| Formula | Symmetry | Case | Functional | Remark | DOS within ~0.2 eV of EF [states/eV per atom] |
|---|---|---|---|---|---|
| W₃Si₂ | P4/mbm, #127 | -1% equibiaxial strain in (001) | HISS+SOC | doubtful | 0.339 |